When Br1 H4 O1 P1 [P1, triclinic] is calculated with r2SCAN+D4, the density is 2.13 g/cm3.
We ran PBEsol on Mg4 N5 Re1 [I4, tetragonal] and found that its net spin moment is 0.00 Bohr magnetons per atom.